{"compound": "CuHg₂InS₄", "space_group": "Pmn2₁", "system": "Ge_In, 1 out of 4", "method": "MS-PBEl", "remark": "doubtful: it includes the strain energy of another functional's geometry", "energy of substitution [eV]": 1.54}
{"compound": "Cs₂SiH₆", "space_group": "Fm3̄m", "system": "Ga_Si, 1 out of 8", "method": "WC", "remark": "doubtful: it includes the strain energy of another functional's geometry", "energy of substitution [eV]": 2.60}
{"compound": "Sr₂Pd₄PSb₃", "space_group": "P4̄m2", "system": "Te_P, 1 out of 4", "method": "PET-OMat-S (machine-learned potential)", "energy of substitution [eV]": -0.28}
{"compound": "monoclinic aluminum niobate", "system": "Au_Nb, 1 out of 6", "method": "HSE06", "remark": "doubtful: two programs disagree under PBEsol", "energy of substitution [eV]": 13.47}